CrO6SbTh(10-12) [P-31c, trigonal] was studied in r2SCAN+U, where its surface energy σ equals 1.29 J m⁻².